According to DFT (r2SCAN), La3Pt7Rh2 (C2/m, No. 12) has an a of 9.422 Å, a lattice constant b of 5.440 Å and a unit-cell parameter c of 9.452 Å.
According to DFT (r2SCAN), the point defect La_Mg in Cd3MgO6Zn2 (R3, No. 146) (1 of 4 replaced) has an a of 5.917 Å, a unit-cell parameter c of 16.98 Å, an average nearest-neighbor distance at the 4-coordinate dopant site of 2.305 Å and a ΔV_atom/V_atom of 2.611 %.
At the DFT-PBEsol level, Ag substituting for Ni (site 4 of 4) in RuCo7Ni4 (P3m1) (8.33% Ag) shows an a of 2.502 Å, a unit-cell parameter c of 24.04 Å, an average nearest-neighbor distance at the 12-coordinate dopant site of 2.536 Å and a ΔV_atom/V_atom of 1.559 %.
As measured, Ga2Te5 (tetragonal, I4/m) has a density of 5.85 g/cm³. At the HSE06+D3 level, digallium pentatelluride (Cmc21, No. 36) shows an a of 4.149 Å, a lattice constant b of 16.18 Å, a unit-cell parameter c of 13.63 Å, a density of 5.641 g/cm^3, a mean nearest-neighbour distance of 2.659 Å and an average layer spacing d_avg of 6.817 Å.
At the DFT (r2SCAN) level, Co3Cu4 (Imm2, No. 44) shows an a of 2.469 Å, a lattice constant b of 3.628 Å, a unit-cell parameter c of 17.52 Å, a density of 9.119 g/cm^3, a mean nearest-neighbour distance of 2.462 Å and a minimum distance between any two atoms of 2.445 Å.
At the DFT (r2SCAN) level, the point defect Ir_Hf in rock-salt hafnium carbide (1 of 16 replaced) shows an a of 4.622 Å, an average nearest-neighbor distance at the 6-coordinate dopant site of 2.315 Å and a ΔV_atom/V_atom of -1.235 %.
At the DFT-PBEsol level, In12MgSn3 (P4/mmm, No. 123) shows an a of 4.530 Å and a unit-cell parameter c of 19.77 Å.
According to DFT (r2SCAN), the point defect Ga_Al in AlC2Ta2Zr3 (P3m1, No. 156) (1 of 4 replaced) has an a of 3.197 Å, a unit-cell parameter c of 14.97 Å, an average nearest-neighbor distance at the 12-coordinate dopant site of 3.064 Å and a ΔV_atom/V_atom of -0.132 %.
At the DFT (r2SCAN) level, the point defect Ni_Fe in Al5FeSc (P4/mmm, No. 123) (1 of 4 replaced) shows an a of 4.113 Å, a unit-cell parameter c of 6.642 Å, an average nearest-neighbor distance at the 8-coordinate dopant site of 2.454 Å and a ΔV_atom/V_atom of -0.043 %.
According to DFT (r2SCAN), the point defect Ge_Al (3-fold site) in Al5Ba3 (P63/mmc, No. 194) (1 of 20 replaced) has an a of 6.001 Å, a unit-cell parameter c of 14.91 Å, an average nearest-neighbor distance at the 3-coordinate dopant site of 2.697 Å and a ΔV_atom/V_atom of -0.826 %.
According to DFT (r2SCAN), the point defect Sb_Si (3-fold site) in C3GeSi2 (Cm, No. 8) (1 of 12 replaced) has an a of 10.56 Å, a lattice constant b of 3.160 Å, a unit-cell parameter c of 4.641 Å, an average nearest-neighbor distance at the 3-coordinate dopant site of 2.148 Å and a ΔV_atom/V_atom of 2.469 %.
Experiment gives SiC (P63mc) a = 3.08 Å (4H, may contain about 1 at% Al, X-ray diffraction). According to DFT (r2SCAN), 4H-SiC (P63mc) has an a of 3.077 Å and a unit-cell parameter c of 10.07 Å.